orthorhombic ScTe$_{2}$ (space group Immm), +1.5% uniaxial strain along [010] | LDA | N(E) within ~0.2 eV of E$_{F}$: 0.355 states/eV per atom